[G0W0@ωB97X-D3(BJ)//ωB97X-D3(BJ)] gaseous Ti(NMe2), name: (dimethylamido)titanium (remark: not checked against measurements; a ground state's spin is unsure): binding energy of occupied level 7 (counted from the highest, with levels of like energy grouped) = 13.5 eV, binding energy of occupied level 8 (counted from the highest, with levels of like energy grouped) = 14.7 eV, binding energy of occupied level 9 (counted from the highest, with levels of like energy grouped) = 15.2 eV, binding energy of occupied level 10 (counted from the highest, with levels of like energy grouped) = 15.4 eV, binding energy of occupied level 11 (counted from the highest, with levels of like energy grouped) = 19.5 eV, binding energy of occupied level 12 (counted from the highest, with levels of like energy grouped) = 22.5 eV
[r2SCAN on HSE06 geometries] beta-gallium oxide, Sn_Ga–Mg_Ga pair, charge +1, spin 1/2, on the Ga site with 6 O at a mean 2.00 Å and the Ga site with 6 O at a mean 2.00 Å, about C1 symmetry, nucleus: O with 2 Ga at 1.81 to 1.82 Å and 1 Mg at 1.98 Å, 2.89 Å from the atom with the most spin (remark: in a test radical the isotropic part was over 25% off the all-electron value): isotropic ¹⁷O hyperfine coupling a = -8.79 MHz, axial ¹⁷O hyperfine coupling b (A∥ = a + 2b) = -9.88 MHz
[r2SCAN + harmonic transition-state theory] one chlorine atom introduced into the amorphous Ta₄N₅ structure, without quantum tunnelling, averaged across cells (remark: not checked against measurements; a most stable site has a host atom moved to another place, and a lower one may have been missed; an unconverged hop may be higher; leaves out a cell with no converged saddle; for H in metallic glasses such barriers are mostly above the measured ones; a learned potential made the glass; may be off by several orders of magnitude): log10 of the diffusivity in m²/s (25 °C) = -77.2, log10 of the diffusivity in m²/s (100 °C) = -63.1, log10 of the diffusivity in m²/s (400 °C) = -38.0
[DD-r2SCAN] wurtzite gallium nitride, V_Ga–Zn_Ga pair, M_tot = 0 μ_B at q = 0, M_tot = 1 μ_B at q = -1, metastable state at q = -1 (remark: the same atoms are lower as another defect; such values missed their lab check): emission width at 0 K (hole capture at charge -1) = 0.49 eV
[transition-state theory on r2SCAN+rVV10] hydroxylated (101) surface of α-cristobalite SiO₂, 4.9 OH nm⁻², all single silanols, reaction O-Co(C5H5)* + H2 → O-CoH* + CpH (co-reactant's ligand exchange; following O-H* + CoCp2 → O-Co(C5H5)* + CpH; the grafted Co is bonded to one O and one OH of the surface), 1.63 nm² supercell (remark: this method missed its lab check on barriers; a spin crossing wasn't calculated; its electronic state is in doubt; the products lie above the transition state; the reference surface isn't in its lowest form): log10 of the rate of crossing the barrier in s⁻¹ (from the gas at 1 Torr, per free site, 100 °C) = -1.8, log10 of the rate of crossing the barrier in s⁻¹ (from the gas at 1 Torr, per free site, 200 °C) = -0.7, log10 of the rate of crossing the barrier in s⁻¹ (from the gas at 1 Torr, per free site, 300 °C) = 0.0, log10 of the rate of crossing the barrier in s⁻¹ (from the gas at 1 Torr, per free site, 400 °C) = 0.5
[rev-vdW-DF2] adsorbate-free RuAl(110), ordered monolayer of the thiol C4H10S (R-SH → RS* + ½ H2, R = butyl), molecules packed at 5.32 per nm², 2 to a cell (remark: this kind of calculation missed its lab check; r2SCAN+rVV10's magnetism here may be an artefact): monolayer thickness (from the uncoated surface's top atom to the molecules', not counting H) = 6.7 Å
[r2SCAN on r2SCAN+rVV10 geometries] 2H-MoSe₂:Zr (P63/mmc, [Zr] = 6.7×10²⁰ cm⁻³, 4.17% of Mo sites), layered bulk crystal, periodic neutral dopants, pristine r2SCAN+rVV10 cell, no SOC (remark: the same calculation in HSE06 missed its lab check): optical effective mass along c (undoped host with as many holes in rigid bands) = 1.34 m_e, optical effective mass perpendicular to c (undoped host with as many holes in rigid bands) = 0.893 m_e
[HSE06 (partly with r2SCAN force constants) + T-matrix and Boltzmann transport] α-Al2O3 (R-3c), C on O's site, neutral, 2 unpaired electrons, averaged over directions (remark: the same calculation in r2SCAN missed its lab check; leaves out scattering by the defect's spin or reorientation): threshold defect concentration (lowering the lattice thermal conductivity at 300 K by 10%) = 1.8e+20 cm⁻³
[HSE06 on r2SCAN+rVV10 geometries] wurtzite ZnO with Na on 25% of the cation sites and In on 25% of the cation sites, stress-free, one quasi-random Zn24Na12In12O48 cell, lowest unconstrained path found for polarization reversal in 48 formula units: calculated band gap (at the transition state) = 1.54 eV
[LAK on r2SCAN geometries] amorphous In-Ga oxide (In:Ga = 2:1), O atom (bonded to 3 In and 1 Ga; 3.77 Å from the defect) at an O vacancy with one H 4.1 Å away (charge -1; as H on metal; the missing O was bonded to 1 In and 2 Ga; the metals nearest to the vacant site are In at 1.6 Å, In at 1.6 Å, In at 2.9 Å, In at 3.2 Å and Ga at 3.5 Å) (remark: such values missed their lab check; a learned potential made the glass; metals trap two of the electrons, and in HSE06 such forms are almost never as stable as charge +1): quadrupole coupling C_Q of ¹⁷O = 3.47 MHz
[RPBE] adsorbed Re cluster of size n = 3 on Rh(111), no reaction with the surface (remark: the same calculation in r2SCAN+rVV10 missed its lab check): energy of the heaped or upright form less the flat-lying form = 1.63 eV
[DFT (r2SCAN)] amorphous In-Ga-Zn oxide (In:Ga:Zn = 1:4:1), O atom (bonded to 2 Ga and 1 Zn; 3.72 Å from the defect) at interstitial H (charge -1; as a hydroxyl; nearest metals Zn at 2.4 Å, Ga at 2.4 Å, Ga at 2.4 Å, Ga at 2.5 Å and Ga at 2.7 Å) (remark: such values missed their lab check; a learned potential made the glass; metals trap two of the electrons, and in HSE06 such forms are almost never as stable as charge +1; includes a lasting rearrangement of the glass): quadrupole coupling C_Q of ¹⁷O = 4.76 MHz, field-gradient asymmetry η = 0.64
[DFT (r2SCAN)] Au at the coincidence interface of Cu(111) with Ta-terminated WC-type TaN(0001), one solute atom per 0.66 nm², matched at 4:3 surface cells, rotated by 30°, TaN strained by -0.6% and -0.6% (remark: not checked against measurements; an idealized interface, with no sites tried inside the TaN; the host has moments that may be an artifact; the conductor would break within itself first): free-surface segregation energy from a substitutional site in bulk Cu (negative if bound) (solute on the Cu fracture surface) = -0.63 eV
[DFT (r2SCAN)] In-Ga-O in the amorphous phase (In:Ga at. ratio 1:1), Ga atom (bonded to 4 O; 3.78 Å from the defect) at interstitial H (charge -1; as H on metal; nearest metals In at 1.7 Å, Ga at 2.7 Å, In at 2.8 Å, Ga at 2.8 Å and Ga at 3.4 Å) (remark: such values missed their lab check; a learned potential made the glass; usually not the lowest form at this charge): quadrupole coupling C_Q of ⁷¹Ga = 17.6 MHz, field-gradient asymmetry η = 0.53
[harmonic transition-state theory on RPBE//rev-vdW-DF2] CH* decomposition to C* and H* over oxygen-covered Ir(111) (9.7 O adatoms per nm²), supercell area of 1.03 nm² (remark: the layer rearranges into a higher form than its reference, and a lower one may exist; the barrier may be too high, as the path starts above the reactants' lowest state; the search may have missed a lower arrangement of the layer): log10 of the forward rate constant in s⁻¹ (200 °C) = -4.1, log10 of the forward rate constant in s⁻¹ (300 °C) = -1.0, log10 of the forward rate constant in s⁻¹ (400 °C) = 1.1, log10 of the backward rate constant in s⁻¹ (300 °C, per site at unit coverages) = 12.6
[DD-PBE0 on HSE06 geometries] zinc blende gallium arsenide (F4̄3m), Sn_Ga–N_As pair, defect charge 0, electron spin 1/2, point symmetry close to C_3v (remark: a mean over unlike nuclei or directions): net spin on all the As atoms = 0.41 electrons, net spin on all the Ga atoms = 0.22 electrons, net spin on all the N atoms = 0.18 electrons, net spin on all the Sn atoms = 0.18 electrons